Calculated properties

Ac2O6Pu (#58)
functional: r2SCAN+U
number of electrons in occupied 6d states per Ac atom: 1.0
band center ε_6d − E_VBM of occupied Ac states: -2.68 eV
number of electrons in occupied 5f states per Ac atom: 0.4
band center ε_5f − E_VBM of occupied Ac states: -2.12 eV
number of electrons in occupied 6d states per Pu atom: 1.5
band center ε_6d − E_VBM of occupied Pu states: -3.49 eV

SbTe5Y6 (#12)
functional: r2SCAN+rVV10
number of electrons in occupied 4d states per Y atom: 2.2
number of electrons in occupied 5s states per Sb atom: 1.5
antimony 5s band centre (filled states only, Fermi level at zero): -10.28 eV
number of electrons in occupied 5p states per Sb atom: 3.9
antimony 5p band centre (filled states only, Fermi level at zero): -3.30 eV
number of electrons in occupied 5s states per Te atom: 1.6

Te6Zr5 (#164)
functional: r2SCAN+rVV10
number of electrons in occupied 4d states per Zr atom: 3.2
zirconium 4d band centre (filled states only, Fermi level at zero): -2.49 eV
number of electrons in occupied 5s states per Te atom: 1.7
tellurium 5s band centre (filled states only, Fermi level at zero): -12.17 eV
number of electrons in occupied 5p states per Te atom: 4.3
tellurium 5p band centre (filled states only, Fermi level at zero): -3.90 eV

CrTiSbO6 (P42nm)
functional: r2SCAN+U
number of electrons in occupied 5p states per Sb atom: 1.0
band center ε_5p − E_VBM of occupied Sb states: -5.58 eV
number of electrons in occupied 2p states per O atom: 5.0
band center ε_2p − E_VBM of occupied O states: -3.33 eV

In12Mg3Sn (#123)
functional: DFT (r2SCAN)
number of electrons in occupied 5p states per Sn atom: 2.2
tin 5p band centre (filled states only, Fermi level at zero): -3.19 eV

K2Na3TlCl6 (C2/m)
functional: r2SCAN+rVV10
number of electrons in occupied 3p states per K atom: 6.0
band center ε_3p − E_VBM of occupied K states: -12.02 eV
number of electrons in occupied 6s states per Tl atom: 1.9
band center ε_6s − E_VBM of occupied Tl states: -3.12 eV
number of electrons in occupied 6p states per Tl atom: 0.8
number of electrons in occupied 3p states per Cl atom: 5.7

Cu2InGaTe2Se2 (C2)
functional: r2SCAN+rVV10
number of electrons in occupied 4p states per Se atom: 4.6
band center ε_4p − E_VBM of occupied Se states: -3.85 eV

C6H14N8O10S (#15)
functional: r2SCAN+rVV10
number of electrons in occupied 2p states per N atom: 3.7
band center ε_2p − E_VBM of occupied N states: -5.64 eV
number of electrons in occupied 3p states per S atom: 1.2
band center ε_3p − E_VBM of occupied S states: -6.07 eV

Ga3Rh2Sc (#63)
functional: DFT (r2SCAN)
number of electrons in occupied 3d states per Sc atom: 1.7
scandium 3d band centre (filled states only, Fermi level at zero): -2.09 eV
number of electrons in occupied 4d states per Rh atom: 8.4
rhodium 4d band centre (filled states only, Fermi level at zero): -2.96 eV
number of electrons in occupied 4s states per Ga atom: 1.1
gallium 4s band centre (filled states only, Fermi level at zero): -7.05 eV

ZrAgB (Cmcm)
functional: DFT (r2SCAN)
number of electrons in occupied 4d states per Zr atom: 3.0
zirconium 4d band centre (filled states only, Fermi level at zero): -2.57 eV
number of electrons in occupied 4d states per Ag atom: 9.7
silver 4d band centre (filled states only, Fermi level at zero): -5.33 eV
number of electrons in occupied 2p states per B atom: 2.6
boron 2p band centre (filled states only, Fermi level at zero): -3.73 eV

CrGa2 (#123)
functional: DFT (r2SCAN)
number of electrons in occupied 3d states per Cr atom: 5.2
chromium 3d band centre (filled states only, Fermi level at zero): -2.70 eV
number of electrons in occupied 4s states per Ga atom: 1.1
gallium 4s band centre (filled states only, Fermi level at zero): -7.04 eV
number of electrons in occupied 4p states per Ga atom: 2.1
gallium 4p band centre (filled states only, Fermi level at zero): -3.80 eV

ordered GeTe0.5Se0.5 (#160)
functional: r2SCAN+rVV10
number of electrons in occupied 4s states per Ge atom: 1.8
band center ε_4s − E_VBM of occupied Ge states: -7.64 eV
number of electrons in occupied 4p states per Ge atom: 2.1
number of electrons in occupied 5s states per Te atom: 1.7
band center ε_5s − E_VBM of occupied Te states: -11.98 eV
number of electrons in occupied 5p states per Te atom: 4.0

apatite-type FGdNaO12P3Sr3
functional: DFT (r2SCAN)
number of electrons in occupied 5d states per Gd atom: 1.1
band center ε_5d − E_VBM of occupied Gd states: -2.97 eV
number of electrons in occupied 4f states per Gd atom: 7.1
band center ε_4f − E_VBM of occupied Gd states: -2.21 eV
number of electrons in occupied 3p states per P atom: 1.0
band center ε_3p − E_VBM of occupied P states: -4.54 eV

CsF6Po (#166)
functional: DFT (r2SCAN)
number of electrons in occupied 5p states per Cs atom: 6.0
band center ε_5p − E_VBM of occupied Cs states: -5.19 eV
number of electrons in occupied 6p states per Po atom: 1.2
band center ε_6p − E_VBM of occupied Po states: -5.25 eV
number of electrons in occupied 2p states per F atom: 5.6
band center ε_2p − E_VBM of occupied F states: -3.02 eV

Zr8C3ON4 (R-3m)
functional: DFT (r2SCAN)
number of electrons in occupied 2p states per N atom: 4.2
nitrogen 2p band centre (filled states only, Fermi level at zero): -5.05 eV

Al2Ti3Zn4 (#12)
functional: DFT (r2SCAN)
number of electrons in occupied 3d states per Ti atom: 3.1
titanium 3d band centre (filled states only, Fermi level at zero): -1.41 eV
number of electrons in occupied 3d states per Zn atom: 9.9
zinc 3d band centre (filled states only, Fermi level at zero): -7.51 eV
number of electrons in occupied 3p states per Al atom: 3.1
aluminum 3p band centre (filled states only, Fermi level at zero): -3.03 eV

Ba3Ga4Al2 (C2/m)
functional: DFT (r2SCAN)
number of electrons in occupied 5p states per Ba atom: 5.9
barium 5p band centre (filled states only, Fermi level at zero): -13.85 eV
number of electrons in occupied 4s states per Ga atom: 1.2
gallium 4s band centre (filled states only, Fermi level at zero): -6.12 eV
number of electrons in occupied 4p states per Ga atom: 2.6
gallium 4p band centre (filled states only, Fermi level at zero): -2.04 eV

Ba2NiO6U (#225)
functional: r2SCAN+U
number of electrons in occupied 5f states per U atom: 2.5
band center ε_5f − E_VBM of occupied U states: -2.31 eV
number of electrons in occupied 2p states per O atom: 4.9
band center ε_2p − E_VBM of occupied O states: -2.42 eV

InNSc2 (#166)
functional: DFT (r2SCAN)
number of electrons in occupied 2p states per N atom: 4.2
nitrogen 2p band centre (filled states only, Fermi level at zero): -4.15 eV

Al3C3Mo4Sc2 (#63)
functional: DFT (r2SCAN)
number of electrons in occupied 3d states per Sc atom: 1.8
scandium 3d band centre (filled states only, Fermi level at zero): -2.31 eV
number of electrons in occupied 4d states per Mo atom: 5.2
molybdenum 4d band centre (filled states only, Fermi level at zero): -3.25 eV
number of electrons in occupied 3p states per Al atom: 2.4
aluminum 3p band centre (filled states only, Fermi level at zero): -3.21 eV

Cs2Fe2K4O5 (#12)
functional: r2SCAN+U
number of electrons in occupied 2p states per O atom: 5.3
band center ε_2p − E_VBM of occupied O states: -1.84 eV

NbSnZr2 (#123)
functional: DFT (r2SCAN)
number of electrons in occupied 5p states per Sn atom: 3.0
tin 5p band centre (filled states only, Fermi level at zero): -2.83 eV

Fe2Ge2Tb (#139)
functional: DFT (r2SCAN)
number of electrons in occupied 5d states per Tb atom: 2.3
terbium 5d band centre (filled states only, Fermi level at zero): -2.77 eV
number of electrons in occupied 3d states per Fe atom: 6.7
iron 3d band centre (filled states only, Fermi level at zero): -2.75 eV
number of electrons in occupied 4s states per Ge atom: 1.4
germanium 4s band centre (filled states only, Fermi level at zero): -9.39 eV

Cu2Mg2Sr (#12)
functional: DFT (r2SCAN)
number of electrons in occupied 3d states per Cu atom: 9.9
copper 3d band centre (filled states only, Fermi level at zero): -3.09 eV

Ba7F34Fe6Mn (#12)
functional: r2SCAN+U
number of electrons in occupied 5p states per Ba atom: 6.0
band center ε_5p − E_VBM of occupied Ba states: -11.08 eV
number of electrons in occupied 3d states per Mn atom: 5.1
band center ε_3d − E_VBM of occupied Mn states: -1.90 eV
number of electrons in occupied 3d states per Fe atom: 5.5
band center ε_3d − E_VBM of occupied Fe states: -7.06 eV

O15P5Pb2Rb (#7)
functional: DFT (r2SCAN)
number of electrons in occupied 4p states per Rb atom: 6.0
band center ε_4p − E_VBM of occupied Rb states: -8.14 eV
number of electrons in occupied 6s states per Pb atom: 1.9
band center ε_6s − E_VBM of occupied Pb states: -4.74 eV
number of electrons in occupied 6p states per Pb atom: 0.8
band center ε_6p − E_VBM of occupied Pb states: -3.73 eV

CrMn2Te6Ti (#146)
functional: r2SCAN+rVV10
number of electrons in occupied 5s states per Te atom: 1.8
tellurium 5s band centre (filled states only, Fermi level at zero): -11.36 eV
number of electrons in occupied 5p states per Te atom: 4.6
tellurium 5p band centre (filled states only, Fermi level at zero): -2.96 eV

MoN8Na4U3 (#166)
functional: DFT (r2SCAN)
number of electrons in occupied 6d states per U atom: 1.9
band center ε_6d − E_VBM of occupied U states: -4.05 eV
number of electrons in occupied 5f states per U atom: 2.6
band center ε_5f − E_VBM of occupied U states: -2.18 eV
number of electrons in occupied 4d states per Mo atom: 4.3
band center ε_4d − E_VBM of occupied Mo states: -2.57 eV

In4La2Sc3 (#14)
functional: DFT (r2SCAN)
number of electrons in occupied 5d states per La atom: 2.1
lanthanum 5d band centre (filled states only, Fermi level at zero): -1.48 eV
number of electrons in occupied 4f states per La atom: 0.1
lanthanum 4f band centre (filled states only, Fermi level at zero): -0.84 eV
number of electrons in occupied 3d states per Sc atom: 1.6
scandium 3d band centre (filled states only, Fermi level at zero): -1.05 eV

C16H9ClO4 (#2)
functional: r2SCAN+rVV10
number of electrons in occupied 3p states per Cl atom: 5.1
band center ε_3p − E_VBM of occupied Cl states: -3.02 eV

PRb5Te (#123)
functional: r2SCAN+rVV10
number of electrons in occupied 4p states per Rb atom: 6.0
band center ε_4p − E_VBM of occupied Rb states: -12.58 eV
number of electrons in occupied 3p states per P atom: 4.8
band center ε_3p − E_VBM of occupied P states: -0.46 eV
number of electrons in occupied 5s states per Te atom: 1.9
band center ε_5s − E_VBM of occupied Te states: -10.67 eV

CuGeSc (#189)
functional: DFT (r2SCAN)
number of electrons in occupied 3d states per Sc atom: 1.9
scandium 3d band centre (filled states only, Fermi level at zero): -2.33 eV
number of electrons in occupied 3d states per Cu atom: 9.7
copper 3d band centre (filled states only, Fermi level at zero): -3.46 eV
number of electrons in occupied 4s states per Ge atom: 1.4
germanium 4s band centre (filled states only, Fermi level at zero): -9.25 eV